Simulation summary

The point defect Pb_Ta in ferroelectric lithium tantalate was studied in HSE06, where its distance between Pb and its nearest neighbor O in the +3 charge state equals 2.04 Å, its off-center distance of the Pb dopant, charge state +3 equals 0.11 Å, its distance between Pb and its nearest neighbor O in the -1 charge state equals 2.08 Å, its off-center distance of the Pb dopant, charge state -1 equals 0.01 Å, its distance between Pb and its nearest neighbor O in the -3 charge state equals 2.29 Å and its off-center distance of the Pb dopant, charge state -3 equals 0.20 Å.

Within r2SCAN, the point defect Pb_Hf in HfSiO₄ (hafnium silicate) (I4₁/amd, no. 141) is found to have a distance between Pb and its nearest neighbor O in the 0 charge state of 2.16 Å, an off-center distance of the Pb dopant, charge state 0 of 0.00 Å, a distance between Pb and its nearest neighbor O in the -2 charge state of 2.33 Å and an off-center distance of the Pb dopant, charge state -2 of 0.00 Å.